Relaxed structures from a DFT study of Sb at the Σ5 (001) twist grain boundary in bcc Mo

They can include metastable forms and reference structures, such as a clean host or a free molecule. Learned potentials proposed many of the starting structures, and made any amorphous part.

A slab (Mo163Sb), relaxed in r2SCAN with the first 32 atoms held:
164
Lattice="9.9636 0 0 0 9.9636 0 0 0 38.3" pbc="T T F"
Mo 6.091 0.108 15.738
Mo 8.925 0.887 15.743
Mo 5.013 2.987 15.703
Mo 1.109 5.09 15.738
Mo 3.943 5.869 15.743
Mo 0.031 7.969 15.703
Mo 1.841 2.189 15.95
Mo 8.189 3.787 15.952
Mo 6.823 7.171 15.95
Mo 3.207 8.769 15.952
Mo 3.747 1.057 17.239
Mo 6.282 4.921 17.241
Mo 8.729 6.039 17.239
Mo 1.3 9.903 17.241
Mo 6.525 2.136 17.725
Mo 3.495 3.86 17.706
Mo 1.543 7.118 17.725
Mo 8.477 8.842 17.706
Mo 9.441 1.721 18.032
Mo 0.591 4.265 18.031
Mo 4.458 6.703 18.032
Mo 5.572 9.247 18.031
Mo 1.653 2.368 19.405
Mo 8.374 3.621 19.4
Mo 6.635 7.35 19.405
Mo 3.392 8.603 19.4
Mo 7.506 0.505 19.589
Mo 4.61 1.551 19.585
Mo 5.417 4.436 19.588
Mo 2.524 5.487 19.589
Mo 9.592 6.533 19.585
Mo 0.435 9.418 19.588
Mo 8.777 1.111 6.5
Mo 2.247 1.885 6.503
Mo 4.792 3.101 6.501
Mo 8.227 3.881 6.504
Mo 0.806 5.091 6.501
Mo 4.243 5.868 6.5
Mo 6.785 7.078 6.504
Mo 0.258 7.858 6.501
Mo 2.802 9.076 6.503
Mo 6.235 9.848 6.499
Mo 1.016 0.008 7.945
Mo 4.032 0.987 7.944
Mo 6.992 2 7.942
Mo 0.048 2.98 7.94
Mo 3.008 3.99 7.943
Mo 6.025 4.974 7.946
Mo 8.987 5.984 7.946
Mo 2.041 6.968 7.943
Mo 5.001 7.979 7.94
Mo 8.019 8.959 7.942
Mo 6.013 0.001 9.537
Mo 8.999 0.994 9.537
Mo 2.028 1.992 9.55
Mo 5.011 2.988 9.534
Mo 8.007 3.983 9.549
Mo 1.025 4.986 9.538
Mo 4.023 5.973 9.538
Mo 7.005 6.976 9.549
Mo 0.037 7.971 9.534
Mo 3.02 8.967 9.55
Mo 4.015 0.996 11.111
Mo 7.005 1.994 11.098
Mo 0.034 2.988 11.098
Mo 3.024 3.982 11.099
Mo 6.017 4.98 11.109
Mo 8.995 5.979 11.109
Mo 2.025 6.977 11.099
Mo 5.015 7.971 11.098
Mo 8.007 8.964 11.098
Mo 1.034 9.962 11.111
Mo 6.012 0.007 12.674
Mo 9 0.988 12.675
Mo 2.017 1.996 12.721
Mo 5.014 2.99 12.665
Mo 8.016 3.981 12.721
Mo 1.026 4.992 12.673
Mo 4.023 5.967 12.673
Mo 6.996 6.978 12.721
Mo 0.034 7.969 12.665
Mo 3.031 8.962 12.721
Mo 7.006 2.013 14.229
Mo 0.033 2.987 14.222
Mo 3.026 3.965 14.23
Mo 2.024 6.994 14.23
Mo 5.016 7.972 14.222
Mo 8.007 8.947 14.229
Mo 1.072 0.006 14.261
Mo 3.977 0.988 14.26
Mo 6.051 4.991 14.26
Mo 8.961 5.968 14.259
Mo 2.521 0.503 21.05
Mo 9.5 1.534 21.056
Mo 6.527 2.493 21.064
Mo 3.5 3.497 21.065
Mo 0.528 4.454 21.052
Mo 7.505 5.485 21.053
Mo 4.518 6.519 21.053
Mo 1.544 7.475 21.07
Mo 8.482 8.477 21.063
Mo 5.509 9.437 21.055
Mo 1.529 2.487 22.621
Mo 8.5 3.504 22.618
Mo 6.511 7.468 22.621
Mo 3.516 8.483 22.622
Mo 7.505 0.505 22.654
Mo 4.519 1.499 22.654
Mo 5.508 4.488 22.653
Mo 2.522 5.487 22.659
Mo 9.503 6.484 22.659
Mo 0.529 9.47 22.659
Mo 2.521 0.502 24.196
Mo 9.497 1.501 24.197
Mo 6.512 2.497 24.189
Mo 3.519 3.494 24.203
Mo 0.532 4.488 24.195
Mo 7.506 5.483 24.198
Mo 4.515 6.488 24.198
Mo 1.53 7.479 24.221
Mo 8.5 8.471 24.203
Mo 5.51 9.47 24.198
Mo 7.512 0.508 25.798
Mo 4.523 1.493 25.797
Mo 1.529 2.496 25.783
Mo 8.497 3.499 25.79
Mo 5.504 4.486 25.796
Mo 2.516 5.491 25.802
Mo 9.508 6.488 25.802
Mo 6.511 7.478 25.782
Mo 3.512 8.467 25.795
Mo 0.535 9.467 25.801
Mo 2.527 0.499 27.338
Mo 9.488 1.507 27.327
Mo 6.51 2.497 27.304
Mo 3.53 3.486 27.331
Mo 0.527 4.495 27.335
Mo 7.499 5.475 27.331
Mo 4.513 6.478 27.337
Mo 8.506 8.477 27.339
Mo 5.519 9.482 27.329
Mo 1.528 7.478 27.393
Mo 1.528 2.495 28.901
Mo 6.509 7.476 28.902
Mo 7.479 0.502 28.985
Mo 4.514 1.525 28.988
Mo 8.505 3.469 28.986
Mo 5.539 4.49 28.986
Mo 2.524 5.438 28.952
Mo 9.453 6.484 28.954
Mo 3.567 8.475 28.953
Mo 0.53 9.519 28.953
Mo 6.513 2.496 30.325
Mo 2.515 0.602 30.427
Mo 9.598 1.529 30.409
Mo 3.419 3.466 30.413
Mo 0.54 4.391 30.425
Mo 7.477 5.59 30.412
Mo 4.613 6.491 30.425
Mo 8.404 8.466 30.428
Mo 5.541 9.368 30.409
Sb 1.53 7.479 30.761
Mo 1.527 2.498 31.792
Mo 6.509 7.482 31.795
